First-principles data

We ran r²SCAN+rVV10 on MgCd2S3 [Cmc21] and found that its calculated hydrostatic band-gap deformation potential (∂Eg/∂ ln V) is -3.25 eV, its hydrostatic pressure coefficient of Eg is 52.3 meV per GPa and its calculated derivative of the smallest direct bandgap with respect to ln V is -3.25 eV.

When tetragonal Ca2Ge7O16 [P-4b2, #117] is calculated with r2SCAN, the calculated hydrostatic band-gap deformation potential (∂Eg/∂ ln V) is -6.83 eV, the hydrostatic pressure coefficient of Eg is 55.1 meV per GPa and the calculated derivative of the smallest direct bandgap with respect to ln V is -6.62 eV.